| formula | case | method | remark | XPS chemical shift of Hf 4f7/2 from the substrate component [eV] |
|---|---|---|---|---|
| bare monoclinic-phase HfO$_{2}$ (001) substrate | Hf atom (bonded to 4 N, and to 2 O of the surface) of intact adsorbed Hf(NMe2)4, coverage 0.95 per nm² | PBEsol ΔSCF on r2SCAN+rVV10 geometries | its lab check passed, but had no case like this; the surface is metastable, as it has a lower form; partly dissociated, with a bond stretched by over 18%; includes a rearrangement of the slab; less sure for a transition metal in a compound | -1.00 |